1. Si dangling bond (backed by one Ge, one O and one Si) with Sb in place of the Si near the interface of SiO2 on Si0.5Ge0.5(001) strained to Si, at a depth of 0.7 Å in the Si0.5Ge0.5 from interface 2: HSE06 (remark: one site in one model; not checked against measurements) passivation reaction energy (negative if exothermic) exchanging atoms with rhombohedral Sb and Si (Fermi level at mid-gap of Si0.5Ge0.5) 0.31 eV